With DFT-HSE06, we obtain for substitutional calcium on the aluminum site paired with substitutional zinc on the aluminum site (Ca_Al–Zn_Al) in wurtzite AlN (P6₃mc, no. 186) (charge +1, spin 3/2, about Cs symmetry, nucleus: Al with 4 N at 1.85 to 1.95 Å, 1.95 Å from the atom with the most spin, mean of 2 alike) (remark: a state with opposed spins is lower; the ground state is unsure; the isotropic part lacks core polarization) an isotropic ²⁷Al hyperfine coupling a of -7.26 MHz and an axial ²⁷Al hyperfine coupling b (A∥ = a + 2b) of 0.30 MHz. Calculations on Mg on Al's site next to N on O's site in alpha-Al2O3 (R-3c) (charge +1, spin 1/2, about C1 symmetry, nucleus: Al with 5 O at 1.86 to 1.96 Å and 1 N at 2.06 Å, 2.06 Å from the atom with the most spin) with PBEsol on HSE06 geometries (remark: the isotropic part lacks core polarization) yield an isotropic ²⁷Al hyperfine coupling a of -15.7 MHz and an axial ²⁷Al hyperfine coupling b (A∥ = a + 2b) of 1.05 MHz.